DFT results

| Crystal | Space group | System | Theory | Remark | Result |
|---|---|---|---|---|---|
| amorphous In-Ga-O with In:Ga = 1:2 | - | In atom (bonded to 5 O; 3.50 Å from the defect) at an O vacancy holding two H (charge +2; as one H on metal and a hydroxyl; the missing O was bonded to 1 In and 2 Ga; nearest metals Ga at 1.8 Å, In at 2.1 Å, Ga at 2.2 Å, In at 3.3 Å and Ga at 3.6 Å) | LAK on r²SCAN geometries | such values missed their lab check, which had only other elements; a learned potential made the glass; the structure isn't a minimum in HSE06 | indium-115 quadrupolar coupling C_Q -155 MHz |
| α-cristobalite SiO₂(101) surface with 4.9 single silanols/nm² | - | etch step (*O)2ZrF2 + H2O(g) → (*O)ZrF2(OH)···*OH (H2O adding across the Zr-O back bond; once the site has reacted with 1 HF; Zr in place of the reacting Si atom; the site also has a dative bond to *OH), simulation cell of 1.63 nm² | rev-vdW-DF2//r²SCAN+rVV10 | not checked against measurements | initial-state adsorption energy Ead (negative for binding) -0.85 eV; energy of the product state with respect to the non-interacting reactants -0.13 eV; reaction energy from separated reactants to product at the most favorable site found -0.22 eV |
| atomic F adsorbed on bare Ge(100), with buckled dimers (p(2×2)) | - | coverage 0.78 per nm² | r²SCAN+rVV10 | this method missed its lab check | adsorbate binding energy Eb (more negative = stronger binding) -4.52 eV; adsorption energy relative to ½ F₂ -3.66 eV |
| TiSi₂ | Fddd, No. 70 | phosphorus trapped by the titanium vacancy, P surrounded by 7 Si and 4 Ti, one Si transferred from the Si to the Ti sublattice, including the cost of creating the vacancy, relative to P in gas-phase P2 and pure elemental Ti | r²SCAN+rVV10 on rescaled r²SCAN geometries | not checked against measurements | dissolution energy neglecting zero-point vibrations 3.12 eV; solution energy with zero-point vibrational energy (ZPVE) evaluated at the r2SCAN level 3.14 eV |